RbPtO6Cl (P312) by SevenNet-0 (machine-learned potential) → Hill-averaged shear modulus GH 25.70 GPa, E_Hill 67.71 GPa, elastic stiffness c11 153.2 GPa, elastic stiffness c12 83.52 GPa, elastic stiffness c13 25.85 GPa, elastic stiffness c33 63.38 GPa
CaBi2S2O2 (Cm) by SevenNet-0 (machine-learned potential) → Hill-averaged shear modulus GH 7.61 GPa, E_Hill 19.32 GPa, Γ-point frequency of the computational cell's topmost phonon branch 428.0 1/cm, VRH Poisson's ratio 0.270, longitudinal acoustic velocity (polycrystalline average) 2.161 km s⁻¹, aggregate shear-wave velocity VS 1.212 km s⁻¹